Crystal, Space group, Theory, Reflectivity (450 nm) [%], Reflectivity (550 nm) [%], Reflectivity (633 nm) [%], Reflectivity (650 nm) [%]
MnFeCoSb, #216, r²SCAN, 54, 52, 43, 42
V₄Ru₄Rh₅, #87, r²SCAN, 71, 71, 70, 70
Mg₂Ir₂Zn, #127, r²SCAN, 50, 60, 59, 57
Hf5BN4, I4/m, r²SCAN, 26, 37, 64, 68
La₂NiPdSi₄, #38, r²SCAN, 45, 47, 51, 51
Ni₂Pd₄As₃, #38, r²SCAN, 48, 51, 55, 56
TiPH, #187, r²SCAN, 45, 55, 56, 56
ScInAl, #187, r²SCAN, 53, 50, 51, 52
Fe5Rh4Ir, P4/mmm, r²SCAN, 57, 53, 55, 56
Pt₅Sb₂, #63, r²SCAN, 54, 56, 59, 60
YPd₂CuAl₄, #166, r²SCAN, 44, 50, 53, 55
Y₈CO₄N₃, #166, r²SCAN, 12, 4, 60, 66
YAm2O6, Immm, r²SCAN, 15, 11, 16, 16
SrAg₂GaAl, #44, r²SCAN, 65, 62, 64, 64
ZrCo₃Al₂, #123, r²SCAN, 47, 50, 52, 52
AgAu₆Zn₅, #65, r²SCAN, 64, 65, 82, 85
Ti2PtGa2, P4/mbm, r²SCAN, 50, 53, 52, 51
MgCu2Zn10, Fmmm, r²SCAN, 75, 76, 77, 78
CoPdSb, #129, r²SCAN, 43, 54, 59, 59
LaNi2Ge, R-3m, r²SCAN, 47, 52, 57, 58
NiAs-type ZrTe, P63/mmc, r²SCAN, 47, 50, 51, 52
Cr4GeSiC2, P-6m2, r²SCAN, 46, 48, 51, 52
ZrNi₂Zn, #194, r²SCAN, 47, 49, 55, 56
TaIr₂, #12, r²SCAN, 57, 56, 56, 56
MgIr₂Ge, #225, r²SCAN, 47, 47, 51, 52
ZnIn₃, #62, r²SCAN, 87, 88, 88, 88
Sr₂Pd₅Cu₅, #47, r²SCAN, 48, 50, 55, 56
Zr₃Ti₂Ge₃, #193, r²SCAN, 47, 53, 53, 52
Zr₂RhGe₂, #12, r²SCAN, 46, 51, 53, 53
VAlAsO, #129, r²SCAN, 44, 51, 44, 43
Sb₂Se, #12, r2SCAN+rVV10, 61, 58, 55, 57
DyP, Fm-3m, r²SCAN, 33, 34, 36, 37